Computed values

| crystal | symmetry | case | method | remark | result |
|---|---|---|---|---|---|
| MgSnSb2 | I-42d | (110) surface | RPBE | on (110), C next to Sb, O to Mg | barrier to splitting gaseous CO2 in RPBE 1.06 eV; barrier to splitting adsorbed CO2 in RPBE 1.15 eV; transition-state energy for splitting CO2 in RPBE 1.06 eV |
| ErGa3Pt6 (0001) surface | R-3c | - | RPBE | on (0001), C next to Pt, O to Ga and Pt | barrier to splitting gaseous CO2 in RPBE 1.57 eV; transition-state energy for splitting CO2 in RPBE 1.57 eV; energy of CO2's fragments side by side in RPBE 1.30 eV |